Formula; Case; Theory; Remark; Result
β-Si₃N₄(0001) with respective NH₂ and NH surface densities of 6.0 and 6.0 nm⁻²; "reaction N-Zr(NMe2)3* + NH3 + NH3 → N-Zr(NH2)(NMe2)2* + HNMe2 + NH3 (co-reactant's ligand exchange; following N-H* + Zr(NMe2)4 → N-Zr(NMe2)3* + HNMe2; the grafted Zr is bonded to one NH and one NH2 of the surface), cell area 1.50 nm²"; RPBE//r2SCAN+rVV10; r2SCAN+rVV10 missed its lab check on barriers; "energy barrier relative to the adsorbed reactants 1.10 eV; saddle-point energy relative to the reactant asymptote 0.81 eV; backward activation energy from the adsorbed product complex 0.73 eV; overall kinetic barrier (largest E_later − E_earlier over all pairs of states, counting desorption) 1.10 eV"
amorphous indium zinc oxide with an atomic In:Zn ratio of 1:2; "O atom (neighbours In at 2.10 Å (which has 6 O), In at 2.16 Å (5 O), In at 2.17 Å (6 O); 3.9 Å from the defect) at an O vacancy holding one H (charge -1; as H on metal; the missing O was bonded to 1 In and 3 Zn; nearest metals Zn at 1.9 Å, Zn at 2.1 Å, In at 2.3 Å, Zn at 2.4 Å and Zn at 2.8 Å)"; DFT (r2SCAN); "such values missed their lab check; a learned potential made the glass; it may ionize in a larger cell; metals trap two of the electrons, and in HSE06 such forms are almost never as stable as charge +1; the sign means little, as η is near 1"; "¹⁷O quadrupole coupling C_Q (eQV_zz/h) -3.54 MHz; quadrupole asymmetry parameter η 0.93"
rock-salt magnesium oxide; Na on the Mg site, μ_tot(q = 0) = 1 μB, μ_tot(q = -1) = 0 μB; HISS + one-dimensional multiphonon theory with HSE06 coupling; "from an extrapolated curve; near or past the s-wave limit, so it only shows fast capture; such values missed their lab check badly, and real capture can be far faster"; hole-capture cross section of the -1 charge state at room temperature, direct multiphonon process 3.1e-13 cm²
hexagonal wurtzite Al₀.₆₇Sc₀.₃₃N(0001) slab between the Ti-terminated (111) surfaces of two TiN electrodes shorted together; 8 cation planes thick, ordered alloy with zigzag chains of the rarer cation, rock-salt TiN strained to fit the film, single domain, with Si in place of all the outermost cations at its top interface, polarized away from the top interface; r2SCAN+rVV10; not checked against measurements; mean out-of-plane polar cation–anion off-centring in the bulk material 0.50 Å
reaction MoH2Cp2* → MoH2(cyclo[CCHCHCHCH])(Cp)* + H* on Si-terminated tetragonal MoSi2(112) precovered with 19.4 Mo per nm²; supercell area of 1.65 nm²; optB88-vdW//rev-vdW-DF2; the same calculation in rev-vdW-DF2 missed its lab check on clean surfaces' barriers; ETS relative to the gas-phase reactant -3.75 eV
monoclinic hafnium oxide; Ti on the Hf site adjacent to Zr on the Hf site, charge +1, spin 1/2, about C1 symmetry, nucleus: Hf with 7 O at 2.03 to 2.27 Å, 2.27 Å from the atom with the most spin; r2SCAN on HSE06 geometries; "hardly checked against measurements for such a metal; the isotropic part lacks core polarization"; "¹⁷⁷Hf isotropic hyperfine parameter a_iso -12.5 MHz; ¹⁷⁷Hf anisotropic hyperfine parameter b (A∥ = a + 2b) -0.55 MHz"
the reaction NiCp(NO)* → Ni(Cp)* + NO* on Al/Ni-terminated NiAl(110) precovered with 12.8 Al per nm²; 0.94 nm² cell; harmonic transition-state theory on RPBE//rev-vdW-DF2; "the surface itself rearranges; may be too fast, as any rise to the separated fragments isn't counted"; "log10 of the forward rate coefficient in s⁻¹ at 200 °C 4.2; log10 of the forward rate coefficient in s⁻¹ at 300 °C 5.6; log10 of the forward rate coefficient in s⁻¹ at 400 °C 6.6; log10 of the reaction probability per gas-surface collision at 300 °C 0.0"
reaction HI* → H* + I* on Mo(110) precovered with 2.3 acac per nm²; 1.75 nm² cell, acac: acetylacetonate; r2SCAN+rVV10//rev-vdW-DF2; "the same calculation in rev-vdW-DF2 missed its lab check on clean surfaces' barriers; the layer has a lower arrangement that the search missed; any barrier to entering the layer is left out; the saddle is mainly another motion than the bond's breaking"; ETS relative to the gas-phase reactant -0.17 eV